Simulation summary

Compound & Symmetry & System & Theory & Remark & log₁₀ Keq for the pairing reaction X + Y ⇌ XY at 100 °C (dilute limit, concentrations normalized per host atom) & log₁₀ Keq for the pairing reaction X + Y ⇌ XY at 400 °C (dilute limit, concentrations normalized per host atom) \\
\hline
Cu & Fm3̄m & substitutional Mg-Cl pair (both on Cu sites), 108-site supercell & r2SCAN meta-GGA & not checked against measurements; only an order of magnitude, with no vibrational entropy & 4.2 & 2.8 \\